Calculated properties

orthorhombic YSi (yttrium monosilicide) [Cmcm], 0.2 atomic percent excess yttrium; r²SCAN + dilute-defect thermodynamics (remark: this method missed its lab check on diffusion in compounds); Q_eff for Y interstitial-mediated diffusion, ∥ b, 300 °C (E_f + Em): 6.26 eV